DFT results

According to rev-vdW-DF2 on r2SCAN+rVV10 geometries, the reaction Ti-O + H2O → Ti-OH + H-O of one molecule with one Ti-O bond in SrTiO3 glass (3 typical bonds, averaged) (remark: barely checked against measurements; a learned potential made the glass; probably about 0.2 eV too low, to judge by coupled cluster on molecules; the search is unsure in glasses with a metal; at some sites the attacked bond doesn't fully break; at some sites a higher saddle may lie on the way) has an ETS (vs. free gas + empty glass) of 0.74 eV.
At the r2SCAN+rVV10 level, the reaction Hf(NMe2)4 → Hf(NMe2)3* + NMe2* (Hf(NMe2)4 = tetrakis(dimethylamido)hafnium) at a full inhibitor layer of (dimethylamino)trimethylsilane (bound by SiMe3(NMe2) → SiC4H12N* + CH3*; 0.9 per nm²) on Al2O3 (amorphous, bare surface) (in-plane cell area 1.11 nm²) (remark: not checked against measurements; an unconfirmed saddle; one patch of a glass that a learned potential made) shows a transition-state energy relative to the separated reactants of 0.25 eV and an activation barrier relative to the adsorbed state of 1.35 eV.
According to r2SCAN+rVV10, the reaction [S]* + Mo(NMe2)4 → NMe2* + [S]Mo(NMe2)3* (Mo(NMe2)4 = tetrakis(dimethylamido)molybdenum) at a full inhibitor layer of butanethiol (bound by BuSH → C4H9* + S* + ½ H2; 2.7 per nm²), less one molecule per cell, on clean W(110) (in-plane cell area 1.48 nm²) (remark: not checked against measurements; from a constrained structure, not a true saddle; the top may be a constrained point on the way into the layer) has a transition-state energy relative to the separated reactants of -0.28 eV.
At the rev-vdW-DF2//r2SCAN+rVV10 level, the reaction O-H* + Hf(NMe2)4 → O-Hf(NMe2)3* + HNMe2 (Hf(NMe2)4 = tetrakis(dimethylamido)hafnium) at a full inhibitor layer of bis(dimethylamino)dimethylsilane (bound by SiMe2(NMe2)2 + H* → SiC4H12N* + C2H7N; 2.1 per nm²) on amorphous SiO2 film surface with an areal OH density of 4.1/nm² (in-plane cell area 1.45 nm²) (remark: not checked against measurements; one patch of a glass that a learned potential made; the slab has a lower form) shows a transition-state energy relative to the separated reactants of -0.01 eV, an activation barrier relative to the adsorbed state of 0.63 eV, a reaction energy before product desorption, relative to the separated reactants of -0.86 eV and a reaction energy to the fully separated products, referenced to the separated reactants of -0.56 eV.